Simulation summary

With GGA-PBEsol, we obtain for Cu substituting for Ni (Cu_Ni) in Ni2GaO4 (nickel gallium oxide) (I41/amd, no. 141) (substitution level 1/8) (remark: doubtful) a substitution energy E_sub of 0.69 eV. Calculations on As substituting for Sn (As_Sn) in Ti-Sn compound Ti3Sn (Pm-3m, no. 221) (substitution level 1/8) with PET-MAD-S 1.6 (machine-learned potential) yield a substitution energy E_sub of -0.90 eV. Calculations on S substituting for Se (S_Se) (6-fold site) in paraguanajuatite (bismuth triselenide) (substitution level 1/21) with r2SCAN+D3(BJ)-ATM yield a substitution energy E_sub of -0.10 eV. With SOGGA, we obtain for Sb substituting for Ti in Tl3TiOF5 (P1) (1 in 4) (remark: doubtful: it includes the strain energy of another functional's geometry) a substitution energy E_sub of 6.28 eV.